Computed values

With r2SCAN0, we obtain for Sr₂₃Ca₈CrO₃₂ (strontium calcium chromium oxide) (P4/mmm, no. 123) (remark: the magnetic order is undecided) a net magnetic moment of 0.1 μB/atom.

With r2SCAN, we obtain for Li₂O₆TeTi (Pnn2, no. 34) a net magnetic moment of 0.0 μB/atom.

Calculations on PbBi₂O₆ (lead bismuth oxide) (P4₂/mnm, no. 136) with r2SCAN yield a net magnetic moment of 0.0 μB/atom.

With r2SCAN+rVV10, we obtain for Rb₄ZrSe₄ (rubidium zirconium selenide) (P4₂/nmc, no. 137) a net magnetic moment of 0.0 μB/atom.

With r2SCAN, we obtain for Sr₂NiGe₃ (strontium nickel germanide) (P6/mmm, no. 191) a net magnetic moment of 0.0 μB/atom.

With r2SCAN, we obtain for Ba₄Sn₁₁OsO₁₆ (barium tin osmium oxide) (P1, no. 1) (remark: the magnetic order is undecided) a net magnetic moment of 0.1 μB/atom.

Calculations on ZrV4O12 (C2) with HSE06 yield a net magnetic moment of 0.0 μB/atom.

Calculations on Mg₂CdSe₃ (magnesium cadmium selenide) (Cc, no. 9) with r2SCAN yield a net magnetic moment of 0.0 μB/atom.

Calculations on Al₇H₄₈Li₈Rb₁₆Tl (C2/m, no. 12) with r2SCANh yield a net magnetic moment of 0.0 μB/atom.

With r2SCAN+rVV10, we obtain for AgAl₃Na₂P₆S₁₈ (C2, no. 5) a net magnetic moment of 0.0 μB/atom.

With HSE06, we obtain for La₈O₄₈Sb₈SiTi₇ (P312, no. 149) a net magnetic moment of 0.0 μB/atom.

Calculations on Zr₇Pd₁₆Ga₈Sb (zirconium palladium gallium antimonide) (Fm-3m, no. 225) with PBEsol yield a net magnetic moment of 0.0 μB/atom.

With r2SCAN+rVV10, we obtain for BaPt₂O₆ (barium platinum oxide) (P-31m, no. 162) a net magnetic moment of 0.0 μB/atom.

Calculations on SmTiO3Cl (C2/m) with r2SCAN+rVV10 (remark: 4f moments left out) yield a net magnetic moment of 0.0 μB/atom.

With r2SCAN, we obtain for Pr₂PdO₄ (praseodymium palladium oxide) (Cmce, no. 64) (remark: 4f moments left out) a net magnetic moment of 0.0 μB/atom.

Calculations on GeSi₂V₅ (I4/mcm, no. 140) with r2SCAN yield a net magnetic moment of 0.0 μB/atom.